Relaxed structures from a DFT study of randomly placed Mg atoms on W sites in W (Im-3m); 6.0 per 100 lattice sites

They can include metastable forms, forms that only their symmetry keeps from distorting, and reference structures, such as a clean host or a free molecule. Many lattices were held, and may come from another functional. Learned potentials proposed many of the starting structures, and made any amorphous part.

A periodic cell (12 Mg and 188 W atoms), relaxed in PBEsol with the lattice free:
200
Lattice="-3.1447 -6.2861 -12.5781 3.1481 -12.5838 6.294 -14.1578 -1.5717 4.7186" pbc="T T T"
W -4.723 -7.889 -11.003
W -6.305 -9.418 -9.419
W -3.123 -9.415 -9.407
W -6.265 -6.302 -9.407
W -3.143 -6.286 -9.441
W -7.869 -11.033 -7.859
W -4.713 -10.991 -7.892
W -1.569 -11 -7.856
W -14.151 -7.883 -7.853
W -11.006 -7.856 -7.875
W -7.861 -7.871 -7.861
W -1.573 -7.862 -7.856
W -4.718 -7.848 -7.859
W -4.713 -4.677 -7.852
W -1.553 -14.128 -7.827
W -6.298 -15.725 -6.281
W -3.122 -15.704 -6.337
W -12.574 -12.612 -6.27
W -9.457 -12.55 -6.265
W -6.269 -12.555 -6.258
W -3.141 -12.575 -6.286
W -15.739 -9.393 -6.265
W -12.556 -9.424 -6.264
W -9.427 -9.432 -6.284
W -6.292 -9.427 -6.29
W -3.146 -9.438 -6.276
W -12.602 -6.302 -6.315
W -9.41 -6.308 -6.3
W -6.281 -6.29 -6.28
W -3.145 -6.292 -6.304
W -7.825 -17.305 -4.703
Mg -4.712 -17.306 -4.71
W -1.598 -17.303 -4.706
W -7.866 -14.152 -4.744
W -4.717 -14.185 -4.7
W -1.569 -14.151 -4.672
W -14.146 -14.146 -4.715
W -11.011 -14.142 -4.705
W -14.144 -11.006 -4.742
W -10.999 -10.996 -4.719
W -7.863 -11.001 -4.719
W -4.715 -11.016 -4.722
W -1.578 -11.005 -4.73
W -14.159 -7.857 -4.708
W -7.864 -7.862 -4.738
W -4.72 -7.866 -4.716
W -1.57 -7.868 -4.72
W -11.011 -7.838 -4.743
W -7.89 -4.714 -4.73
W -4.723 -4.731 -4.715
W -1.565 -4.726 -4.69
W 0.028 -15.743 -3.157
W -3.161 -12.558 -3.161
W 0.04 -12.542 -3.16
W -6.287 -9.432 -3.151
W -3.171 -6.307 -3.169
W -3.166 -3.116 -3.152
W -9.437 -18.86 -3.145
W -6.315 -18.896 -3.118
W -12.577 -15.714 -3.142
W -9.437 -15.729 -3.139
W -6.31 -15.705 -3.119
W -3.134 -15.718 -3.135
W -12.583 -12.576 -3.141
W -9.434 -12.589 -3.138
W -6.294 -12.578 -3.133
W -12.592 -9.434 -3.139
W -9.44 -9.449 -3.119
W -3.14 -9.429 -3.136
W -0.003 -9.423 -3.138
W -15.733 -6.296 -3.14
W -12.614 -6.311 -3.131
W -9.42 -6.31 -3.086
W -6.289 -6.286 -3.148
W -6.288 -3.149 -3.131
W -14.149 -20.415 -1.558
W -14.148 -17.292 -1.559
W -11.013 -17.307 -1.563
W -4.716 -17.301 -1.602
W -11.007 -14.163 -1.567
W -7.853 -14.157 -1.579
W -4.685 -14.151 -1.558
W -14.154 -14.15 -1.575
W -14.166 -11.005 -1.576
W -11.031 -11.036 -1.598
W -7.847 -11.033 -1.592
W -4.724 -11.004 -1.566
W -1.602 -10.985 -1.607
W -14.174 -7.859 -1.573
W -11.075 -7.867 -1.637
W -7.798 -7.861 -1.634
W -4.702 -7.87 -1.56
W -1.563 -7.834 -1.576
W -14.154 -4.725 -1.569
W -11.032 -4.703 -1.617
W -7.845 -4.696 -1.585
W -4.689 -4.722 -1.569
W -1.582 -1.601 -1.57
W -7.865 -17.298 -1.536
Mg -1.55 -14.126 -1.549
Mg -1.57 -4.713 -1.537
W -12.595 -18.855 0
W -12.583 -15.725 -0.004
W -9.453 -15.697 -0.015
W -6.273 -15.709 -0.011
W -3.152 -15.745 0.031
W 0.038 -15.737 0.036
W -12.584 -12.581 -0.002
W -6.296 -12.582 0.005
Mg 0.006 -12.567 0.014
W -9.44 -12.543 0.011
W -3.162 -12.545 0.039
W -0.015 -9.49 0.031
W -12.558 -9.438 0.007
Mg -9.437 -9.412 -0.003
W -6.319 -9.438 -0.001
W -3.159 -9.436 -0.002
W 0.063 -6.365 -0.004
W -12.557 -6.281 -0.001
Mg -9.447 -6.314 0.001
W -6.336 -6.285 -0.004
W -3.215 -6.346 0.001
W -9.443 -3.18 0.004
W -6.308 -3.147 0.005
W -3.209 -3.088 0.003
W 0.1 -3.078 0.001
W -14.159 -7.88 1.548
W -14.142 -4.706 1.546
Mg -1.553 -4.709 1.533
W -10.972 -17.293 1.579
Mg -7.856 -17.306 1.584
W -11 -14.154 1.569
W -7.866 -14.186 1.566
W -1.604 -14.188 1.592
W 1.591 -14.184 1.596
W -4.729 -14.146 1.586
W -11.026 -11.037 1.583
W -7.851 -11.038 1.59
W -4.729 -11.008 1.574
W -1.615 -11.013 1.576
W -11.068 -7.869 1.638
W -7.807 -7.863 1.634
W -4.709 -7.868 1.602
W -1.584 -7.805 1.556
W -11.023 -4.701 1.617
W -7.838 -4.7 1.587
W -4.684 -4.713 1.57
W -7.87 -1.575 1.568
W -4.726 -1.546 1.576
W -12.58 -15.754 3.118
W -12.562 -12.559 3.121
W -6.29 -12.58 3.145
W -0.005 -12.545 3.122
W -6.318 -9.459 3.134
W -3.098 -9.458 3.123
W -9.451 -9.441 3.118
Mg -0.011 -9.438 3.149
W -12.644 -6.313 3.132
W -9.429 -6.303 3.096
W -6.308 -6.275 3.132
W -3.146 -6.28 3.147
W -6.287 -3.153 3.147
W -12.601 -3.113 3.125
W -9.414 -3.118 3.132
W -9.452 -15.708 3.167
W -6.264 -15.703 3.169
W -9.426 -12.58 3.18
W -3.154 -12.59 3.16
W -12.583 -9.436 3.153
W 0.023 -6.344 3.163
W -11.058 -14.177 4.703
W -7.843 -14.166 4.703
W -1.577 -14.16 4.727
W -4.714 -14.141 4.726
W -11.025 -10.98 4.704
W -7.852 -10.988 4.708
W -4.722 -10.983 4.721
W 1.594 -11.037 4.748
W -7.829 -7.862 4.742
Mg -4.729 -7.87 4.715
W -10.983 -7.832 4.738
W -1.632 -7.845 4.746
Mg -11.013 -4.724 4.713
W -7.897 -4.715 4.724
W -1.586 -11.033 4.785
W -9.43 -15.696 6.293
W -12.511 -12.572 6.3
Mg -9.444 -12.578 6.296
W -6.324 -12.595 6.291
W -3.17 -12.606 6.281
W 0.032 -12.593 6.272
W -9.44 -9.472 6.28
W -6.314 -9.456 6.313
W -12.56 -9.415 6.272
W -12.636 -6.297 6.314
W -11.029 -14.175 7.889
W -7.843 -14.162 7.885
W -11.059 -10.991 7.895
W -7.838 -10.982 7.89
W -9.43 -12.574 9.416

A periodic cell (12 Mg and 188 W atoms), relaxed in PBEsol with the lattice free:
200
Lattice="0.0091 -6.29 -12.5851 -12.5817 -6.2845 3.1526 -6.2968 12.5874 -6.2918" pbc="T T T"
W -7.885 4.723 -17.288
W -15.686 -0.009 -15.709
W -6.295 0.011 -15.717
W -3.148 0.007 -15.72
W -12.595 3.101 -15.715
W -9.41 3.136 -15.714
W -6.277 3.151 -15.727
W -6.282 6.299 -15.739
W -4.713 -1.598 -14.162
W -7.858 -1.543 -14.156
W -17.303 1.586 -14.171
W -7.857 1.584 -14.16
W -4.715 1.571 -14.155
W -11.008 4.737 -14.184
W -4.712 4.72 -14.152
W -17.314 -1.562 -14.142
W -14.172 -1.589 -14.125
W -10.986 -1.575 -14.137
W -14.177 1.601 -14.124
W -10.99 1.603 -14.128
W -7.859 4.732 -14.148
W -12.589 -6.253 -12.562
Mg -6.279 -6.276 -12.573
W -3.106 -6.293 -12.572
W -9.361 -6.245 -12.563
W -15.721 -3.135 -12.58
W -12.574 -3.129 -12.579
W -9.445 -3.12 -12.58
W -3.132 -3.113 -12.564
W -15.73 0.008 -12.577
W -12.584 0.015 -12.607
W -9.433 0.011 -12.582
W -6.285 0.011 -12.578
W -3.141 0.011 -12.583
W -6.294 3.146 -12.589
W -15.729 3.153 -12.581
W -12.583 3.159 -12.577
W -9.438 3.153 -12.575
W -9.44 6.293 -12.576
W -6.309 6.268 -12.615
W -6.323 -3.128 -12.546
W -11.009 -7.885 -11.035
W -7.867 -7.868 -10.968
Mg -4.724 -7.862 -11.018
W -14.155 -7.836 -11.004
W -14.152 -4.701 -11.008
W -11.01 -4.715 -10.999
W -7.87 -4.689 -10.98
W -4.664 -4.687 -10.991
W -1.549 -4.716 -10.998
W -14.154 -1.559 -10.997
W -11.011 -1.564 -11.006
W -7.862 -1.558 -11.014
W -4.714 -1.55 -11.005
W -1.568 -1.572 -11.015
W -17.304 1.583 -10.985
W -14.151 1.58 -11.001
W -11.009 1.58 -10.997
W -7.862 1.577 -11.019
W -4.718 1.587 -11.009
W -14.152 4.728 -11.012
W -11.009 4.719 -11.021
W -7.872 4.714 -11.005
W -4.722 4.753 -10.981
W -7.801 7.842 -11.042
W -15.705 -0.012 -9.459
W -6.313 3.118 -9.465
W -15.702 3.178 -9.457
W -12.593 -9.417 -9.417
W -9.425 -9.403 -9.413
W -12.579 -6.283 -9.431
W -9.446 -6.281 -9.43
W -6.323 -6.264 -9.42
W -3.122 -6.266 -9.409
W -15.731 -3.138 -9.438
W -12.58 -3.136 -9.436
W -9.432 -3.135 -9.438
W -6.28 -3.129 -9.417
W -3.136 -3.14 -9.425
W -12.575 0.009 -9.442
W -9.437 0.013 -9.427
W -6.29 -0.002 -9.435
W -3.146 -0.006 -9.441
W -12.572 3.15 -9.437
W -9.439 3.161 -9.432
W -12.593 6.293 -9.4
W -9.452 6.325 -9.435
W -6.336 6.29 -9.437
W -6.339 9.503 -9.414
W -11.011 -7.852 -7.865
W -7.862 -7.853 -7.853
W -14.154 -4.717 -7.863
W -11.003 -4.707 -7.862
W -7.856 -4.714 -7.852
W -4.709 -4.712 -7.86
W -1.569 -4.712 -7.87
W -14.148 -1.57 -7.86
W -11.007 -1.562 -7.867
W -7.857 -1.569 -7.872
W -4.709 -1.565 -7.868
W -1.562 -1.565 -7.882
W -14.18 1.573 -7.854
W -11.017 1.571 -7.861
W -7.87 1.574 -7.875
W -4.713 1.6 -7.856
W -17.278 4.686 -7.87
W -14.165 4.704 -7.887
W -10.979 4.699 -7.882
W -7.83 4.718 -7.857
Mg -4.724 4.718 -7.862
W -11.003 7.866 -7.874
Mg -17.307 1.589 -7.85
W -7.835 7.836 -7.843
W -12.575 -9.429 -6.289
W -12.575 -6.279 -6.277
W -9.429 -6.291 -6.289
W -6.279 -6.287 -6.28
W -15.7 -3.168 -6.312
W -12.572 -3.133 -6.301
W -9.437 -3.144 -6.304
W -6.291 -3.141 -6.29
W -3.152 -3.143 -6.271
W -15.681 0.003 -6.285
W -12.566 0.011 -6.302
W -9.425 0.004 -6.264
W -6.282 -0.005 -6.295
W -3.141 0.005 -6.303
W -9.441 3.145 -6.286
W -6.314 3.121 -6.272
W -3.129 3.129 -6.271
W -15.714 3.165 -6.26
W -12.584 3.173 -6.293
W -15.685 6.272 -6.324
W -9.48 6.287 -6.29
W -6.328 6.312 -6.255
W -9.415 9.422 -6.344
W -6.287 9.433 -6.281
W -6.306 12.552 -6.285
Mg -12.585 6.296 -6.246
W -1.56 -1.563 -4.78
W -11.003 -7.855 -4.718
W -14.146 -4.71 -4.719
W -11.008 -4.726 -4.725
W -7.861 -4.722 -4.717
W -4.727 -4.74 -4.743
W -14.199 -1.568 -4.712
W -11.05 -1.599 -4.733
W -7.842 -1.588 -4.742
W -4.73 -1.545 -4.743
W -17.29 1.543 -4.741
W -14.151 1.562 -4.71
W -11.029 1.577 -4.731
W -7.846 1.599 -4.748
W -4.72 1.582 -4.68
W -1.593 1.603 -4.741
W -17.29 4.712 -4.683
W -14.205 4.652 -4.718
W -10.947 4.67 -4.713
W -7.852 4.729 -4.71
W -4.705 4.723 -4.745
W -14.271 7.919 -4.715
W -7.854 7.868 -4.71
W -4.725 7.871 -4.719
W -10.956 7.97 -4.707
W -12.586 -9.41 -3.169
W -9.438 -6.28 -3.156
W -12.587 -3.15 -3.175
W -6.231 -3.153 -3.16
W -9.389 -3.149 -3.18
Mg -3.107 -3.146 -3.168
W -3.106 -0.054 -3.168
W -12.587 0.044 -3.176
W -6.357 -0.024 -3.157
W -3.151 3.164 -3.157
Mg -12.595 6.307 -3.177
W -12.581 -6.279 -3.113
W -15.718 0.029 -3.107
Mg -9.432 0.003 -3.136
W -15.739 3.147 -3.138
W -9.448 3.122 -3.145
W -12.593 3.192 -3.138
W -6.311 3.171 -3.149
W -9.47 6.284 -3.143
W -7.864 -4.713 -1.594
W -10.983 -4.647 -1.587
W -14.121 -1.556 -1.566
Mg -10.995 -1.552 -1.57
W -4.692 -1.558 -1.57
W -14.174 1.572 -1.568
W -7.852 1.641 -1.579
Mg -4.727 1.551 -1.57
W -7.867 -1.616 -1.548
W -1.551 -1.555 -1.526
W -11.056 1.59 -1.541
W -1.624 1.614 -1.539
Mg -12.574 -6.265 -0.002
W -6.31 -3.191 -0.026
W -12.635 -3.142 -0.018
W -9.41 -3.131 0.006
Mg -11.012 -4.723 1.565

A periodic cell (12 Mg and 188 W atoms), relaxed in PBEsol with the lattice free:
200
Lattice="0.0046 12.5799 6.2849 -0.0012 6.2971 -12.5842 -15.7369 -0.0041 -0.0036" pbc="T T T"
W -1.596 7.837 -11.032
W -14.147 7.859 -11.028
W -11.015 7.864 -11.012
W -7.879 7.861 -11.026
W -4.739 7.895 -11.023
W -3.149 6.279 -9.452
W -12.587 6.297 -9.439
W -9.446 6.283 -9.443
W -6.295 6.284 -9.416
W -0.002 6.329 -9.438
W -12.619 9.436 -9.439
W -9.458 9.433 -9.445
W -6.324 9.418 -9.424
W -3.142 9.389 -9.444
Mg -0.029 9.454 -9.429
W -9.444 12.58 -9.434
W -6.324 12.608 -9.409
W -14.188 4.733 -7.89
W -10.999 4.746 -7.884
W -7.885 4.701 -7.889
W -4.699 4.692 -7.892
W -1.57 4.72 -7.863
W -14.149 7.843 -7.853
W -11.019 7.873 -7.871
W -7.893 7.882 -7.888
W -4.715 7.882 -7.891
W -14.106 11.007 -7.868
W -11.003 11.007 -7.868
W -7.861 11.017 -7.872
W -4.697 11.021 -7.895
Mg -1.569 11.022 -7.852
W -10.99 14.131 -7.889
W -14.169 14.156 -7.914
W -7.868 14.157 -7.877
W -4.743 14.159 -7.879
W -1.623 14.176 -7.889
W -1.605 7.854 -7.833
W -9.48 3.145 -6.291
Mg -12.595 3.154 -6.283
W -6.301 3.172 -6.303
W -12.583 6.265 -6.291
W -9.415 6.292 -6.297
Mg -6.28 6.287 -6.294
W -3.176 6.284 -6.322
W -0.008 6.284 -6.292
W -15.683 9.419 -6.28
W -12.565 9.44 -6.296
W -9.437 9.438 -6.303
W -6.294 9.405 -6.301
W -3.159 9.414 -6.279
W -12.619 12.619 -6.306
W -9.452 12.58 -6.269
W -6.306 12.571 -6.29
W -3.205 12.589 -6.287
Mg -0.01 12.576 -6.297
W -15.665 15.745 -6.332
Mg -12.594 15.732 -6.305
W -9.48 15.732 -6.301
W -6.31 15.718 -6.299
W -3.165 15.755 -6.324
W -6.293 18.847 -6.298
W -12.591 18.858 -6.301
W -3.147 18.866 -6.3
W -7.836 10.988 -4.752
W -14.185 4.743 -4.708
W -10.999 4.742 -4.705
W -7.892 4.69 -4.714
W -4.699 4.692 -4.662
W -1.568 4.718 -4.727
W -1.555 7.847 -4.716
W -14.154 7.864 -4.729
W -11.024 7.858 -4.732
W -7.901 7.871 -4.708
W -4.701 7.882 -4.672
W -14.148 10.991 -4.696
W -11.027 10.983 -4.749
W -4.734 11.016 -4.732
W -1.626 10.984 -4.707
W -14.181 14.165 -4.672
W -11.001 14.151 -4.721
W -7.827 14.176 -4.749
W -4.682 14.159 -4.72
Mg -1.558 14.156 -4.736
W -14.184 17.331 -4.71
W -10.995 17.323 -4.713
W -7.864 17.304 -4.732
W -4.726 17.308 -4.737
W -1.579 17.268 -4.722
W -12.585 3.142 -3.177
W -6.316 3.12 -3.169
W -3.127 3.121 -3.167
W -15.714 6.286 -3.153
W -9.454 6.292 -3.151
W -6.358 6.284 -3.25
W -3.075 6.284 -3.212
W -12.587 9.441 -3.156
W -9.446 9.453 -3.153
W -6.308 9.458 -3.17
W -3.125 9.454 -3.162
W -12.53 12.581 -3.153
Mg -9.414 12.562 -3.151
W -12.578 15.734 -3.159
W -9.436 15.692 -3.154
W -6.301 15.727 -3.158
W -15.733 3.148 -3.133
W -9.445 3.148 -3.143
W -12.581 6.29 -3.121
W -15.728 9.423 -3.145
W -15.693 12.549 -3.14
W -6.322 12.592 -3.15
W -3.168 12.567 -3.126
W -15.72 15.75 -3.139
W -3.165 15.742 -3.137
W -14.163 1.575 -1.567
W -11.023 1.57 -1.562
W -7.88 1.565 -1.575
W -4.726 1.594 -1.583
W -1.566 1.573 -1.575
W -14.187 4.694 -1.593
W -10.987 4.694 -1.593
W -7.834 4.715 -1.57
Mg -4.727 4.743 -1.56
W -1.605 4.717 -1.58
Mg -4.727 7.834 -1.576
W -14.181 7.894 -1.611
W -10.974 7.877 -1.606
W -7.828 7.857 -1.569
W -1.594 7.868 -1.578
W -14.162 11.022 -1.574
W -11.039 10.99 -1.553
W -7.84 10.981 -1.554
W -4.71 10.979 -1.581
W -1.562 11.012 -1.565
W -14.18 14.133 -1.586
W -4.715 14.139 -1.579
W -11.008 14.152 -1.576
W -7.835 14.171 -1.555
W -1.575 14.157 -1.606
W -9.444 0.001 -0.002
W -0.009 0.008 0.001
W -15.716 3.144 0.03
W -9.456 3.142 -0.005
W -6.358 3.077 -0.002
W -3.083 3.083 -0.012
W -12.583 3.168 -0.008
W -15.672 6.287 -0.012
Mg -12.578 6.299 -0.019
W -9.499 6.287 -0.006
W -6.404 6.329 0.036
W -3.039 6.335 0.026
W -15.724 9.44 -0.011
W -12.58 9.422 -0.001
W -9.441 9.433 -0.008
W -6.317 9.47 0.015
W -3.117 9.475 0.014
W -12.588 12.61 -0.008
W -9.435 12.577 -0.036
W -6.285 12.6 -0.002
W -3.143 12.598 0.004
W 0.001 12.581 -0.001
W -15.702 15.718 -0.002
W -3.135 15.728 -0.012
Mg -4.726 4.72 1.547
W -4.721 7.833 1.535
W -14.173 4.726 1.573
W -10.987 4.699 1.591
W -7.834 4.717 1.577
W -1.645 4.753 1.557
W -14.18 7.882 1.574
W -10.992 7.892 1.578
W -7.873 7.863 1.565
W -1.565 7.873 1.558
W -14.156 11.01 1.558
W -11.011 11.015 1.562
W -7.871 11.004 1.572
W -4.724 11.005 1.564
W -1.569 11.015 1.57
W -14.184 14.132 1.596
W -10.989 14.134 1.597
W -7.853 14.142 1.567
W -4.718 14.143 1.559
W -1.581 14.158 1.556
W -15.687 6.306 3.126
W -12.566 6.29 3.107
W -9.437 9.438 3.135
W -6.29 9.438 3.145
W -3.146 9.44 3.136
W 0 9.45 3.124
W -12.583 12.582 3.134
W -9.438 12.583 3.134
W -6.294 12.574 3.138
W -3.146 12.574 3.145
W 0.003 12.59 3.142
W -3.135 6.328 3.151
W -12.585 9.437 3.165
W -14.184 11.037 4.683
W -10.988 11.027 4.684
W -7.854 11.003 4.714
W -4.718 11.01 4.705
W -1.579 11.018 4.715
